First-principles data

tetragonal V3CrFe2 intermetallic [P4/mmm, no. 123] was studied in DFT (r2SCAN), where its ε_2^inter(3 eV) equals 27 and its ε_2^inter(5 eV) equals 9.7.
tetragonal Y4CuGa3 intermetallic [P4/mmm, no. 123] was studied in DFT (r2SCAN), where its ε_2^inter(0.5 eV) equals 27, its ε_2^inter(0.75 eV) equals 17, its ε_2^inter(1 eV) equals 17, its ε_2^inter(1.25 eV) equals 29, its ε_2^inter(1.5 eV) equals 35 and its ε_2^inter(2 eV) equals 25.
Within DFT (r2SCAN), tetragonal zirconium selenide Zr2Se [P4/nmm, no. 129] is found to have an ε_2^inter(0.5 eV) of 12, an ε_2^inter(0.75 eV) of 17, an ε_2^inter(1 eV) of 28, an ε_2^inter(1.25 eV) of 25, an ε_2^inter(1.5 eV) of 20 and an ε_2^inter(2 eV) of 17.
Within DFT (r2SCAN), monoclinic Cu5Au6Al intermetallic [P2/m, no. 10] is found to have an ε_2^inter(3 eV) of 7.7 and an ε_2^inter(5 eV) of 5.0.